Simulation summary

an added Ru atom in a-Sc₂O₃ (charge 0 e, most stable site in each amorphous cell, cell-averaged) was studied in r2SCAN meta-GGA (remark: this method missed its lab check; a learned potential made the glass), where its distance between Ru and the closest atom equals 2.08 Å.